Calculated properties

rhombohedral Al5P3As2 (R3m); PBEsol; cell volume per atom: 21.4 Å³/atom